cubic KAlO2: calculated and measured properties

### Lattice constant a
| source | value | notes |
|---|---|---|
| PBE | 8.075 Å | calculated |
| PBEsol | 8.009 Å | calculated |
| expt. | 7.69 Å | cubic, high-cristobalite related |
| expt. | 7.8 Å | cubic, C9 type |